Simulation summary

formula  space group  system  functional  result
MgHgZn$_{2}$Te$_{4}$  P3m1  -  DD-PBE0  calculated widest gap near the Fermi level 1.185 eV; calculated gap between filled and empty levels 1.185 eV
Sc$_{3}$SiTe$_{2}$  C2/m  P replacing Te (PTe) (site 2 of 3), 1 in 12  r2SCAN meta-GGA  density of states within about 0.4 eV of the Fermi level 0.363 states/eV per atom